Simulation summary

| Formula | Symmetry | System | Method | Remark | Result |
|---|---|---|---|---|---|
| ScNaSSe | #160 | - | HSE06 hybrid DFT | - | calculated minimum direct energy gap 3.240 eV |
| C8H18N2S4 | #12 | - | r²SCAN+D3(BJ) | - | formation energy -0.16 eV atom⁻¹ |
| Co9TaHf2 | #166 | - | PET-OMat-S (machine-learned potential) | without LO-TO splitting | highest phonon wavenumber at q = 0 (without LO–TO splitting) 357 cm⁻¹ |
| BiOsCa2O6 | #148 | biaxially strained by -3% in the (0001) plane | DFT (PBEsol) | - | net spin moment 0.29 μB per atom |
| Sn3Si3C4Ge2 | #156 | pressurized to 3 GPa | HSE06 hybrid DFT | - | DOS near E_F (about ±0.4 eV) 0.115 states/eV per atom |
| strontium peroxide (SrO2) | #62 | biaxially strained by +0.5% in the (010) plane | DD-r²SCANH | - | calculated minimum direct energy gap 6.735 eV |
| InRuO4 | #14 | - | r2SCAN meta-GGA | - | distance from oxygen to the closest atom in its first coordination shell 1.916 Å; longest O bond length in the first coordination shell 2.138 Å |
| tetragonal strontium stannate | #140 | -2.4% uniaxial strain parallel to [110] | r2SCAN meta-GGA | doubtful | harmonic mean of the directional hole effective masses 1.473 m_e |
| corundum-type Mg4Ta2O9 | P-3c1 | +2% biaxial strain in the (11-20) plane, other dimensions held | DFT (PBEsol) | - | strain energy E_s 8.755 meV/atom; average in-plane stress (tensile positive) 6.654 GPa |
| CuLaBaS2Se | #63 | - | BEEF-vdW | doubtful: it includes the strain energy of another functional's geometry | formation energy -1.77 eV atom⁻¹ |
| Ga2SiGeO6 | #157 | pressurized to 9 GPa | HSE06+BSE | - | BSE refractive index at 589 nm 1.925 |
| V3BaO8 | #12 | biaxially strained by +1% in the (001) plane | PET-OMat-S (machine-learned potential) | - | strain energy E_s 0.881 meV/atom; average in-plane stress (tensile positive) 0.856 GPa |